Simulation summary

We ran r2SCAN on HSE06 geometries on the Mg(Al)-Ti(Al) associate in w-AlN (charge -1, spin 1/2, about Cs symmetry, nucleus: N with 2 Al at 1.84 Å, 1 Ti at 1.90 Å and 1 Mg at 2.07 Å, 1.9 Å from the atom with the most spin) and found that its ¹⁴N nuclear quadrupole coupling constant is -0.73 MHz and its Voronoi atomic spin population ρ is -0.011 electrons. When K on Ga's site in wurtzite GaN (space group P63mc) (charge +1, spin 3/2, about Cs symmetry, nucleus: N with 4 Ga at 1.94 to 1.95 Å, 2.87 Å from the atom with the most spin, mean of 3 alike) is calculated with r2SCAN on HSE06 geometries (remark: a state with opposed spins is lower; the ground state is unsure), the ¹⁴N nuclear quadrupole coupling constant is 0.19 MHz and the Voronoi atomic spin population ρ is 0.052 electrons. We ran r2SCAN on HSE06 geometries on the Si(B)-V(N) associate in h-BN (at the measured lattice, charge +1, spin 1/2, about C2 symmetry, nucleus: N with 3 B at 1.42 to 1.47 Å, 1.42 Å from the atom with the most spin, mean of 2 alike) and found that its ¹⁴N nuclear quadrupole coupling constant is -0.51 MHz and its Voronoi atomic spin population ρ is 0.005 electrons.